Calculated properties

With r²SCAN, we obtain for tetragonal YAgO2 (I41/amd, #141) a mass density of 5.91 g/cm³ and a cohesive energy of 5.55 eV atom⁻¹.